Simulation summary

We ran PBEsol on KLaSi2O6 (space group Pmn21) and found that its D_calc is 3.511 g/cm^3, its average distance from each atom to its closest neighbor is 1.776 Å, its unit-cell parameter a is 6.315 Å, its b-axis lattice constant is 6.959 Å, its c-axis lattice parameter is 7.106 Å and its Si–neighbour distance averaged over the 3 closest atoms is 1.584 Å. When the (112̄0) surface of O3-sodium cobalt oxide (4.3 Å film) is calculated with PBE+U, the EA is 3.24 eV. We ran PET-MAD-S 1.6 (machine-learned potential) on the (010) surface of antimony telluride (space group Immm) (9.4 Å film) and found that its surface energy σ is 0.19 J/m^2. When the (100) surface of YTaO4 (space group P21) (10.2 Å film) is calculated with PBEsol, the E_vac − E_VBM is 6.82 eV. When Cs2TeBr5Cl (space group I4mm) is calculated with PBEsol, the bulk modulus is 11 GPa. We ran HSE06 on the (100) surface of ZrTiO4 (space group I-4m2) (3.9 Å film) and found that its EA is 3.09 eV. We ran PET-MAD-S 1.6 (machine-learned potential) on the (001) surface of iridium monosilicide (space group P2₁3) (7.1 Å film) and found that its surface energy σ is 1.37 J/m^2. When Nb4AsP3 (space group Pmm2) is calculated with PBE, the unit-cell parameter a is 3.364 Å, the b-axis lattice constant is 3.383 Å and the c-axis lattice parameter is 11.52 Å. We ran PBEsol on the (110) surface of MgO (space group F-43m) (9.8 Å film) and found that its EA is 2.75 eV. When MgO (Fm-3m) is measured, the electron affinity is 0.85 eV. We ran PBE on the (0001) surface of quartz-type germanium dioxide (5.7 Å film) and found that its EA is 5.98 eV. We ran r2SCAN on the (100) surface of ordered Si₀.₅Ge₀.₅O₂ (space group P2₁) (4.3 Å film) and found that its E_vac − E_VBM is 8.66 eV. When the (010) surface of Sc₂In₂AlN₅ (space group Imm2) (9.2 Å film) is calculated with LDA, the E_vac − E_VBM is 4.55 eV.